DFT results

[r2SCAN] Sr2AgGa (P4/mmm): calculated VBM–CBM gap = 0.00 eV
[r2SCAN] Ca3GeS4 (No. 25), tellurium at the sulfur position (next to 2 Ca and 4 Ge), 1 in 16: energy of substitution = 0.91 eV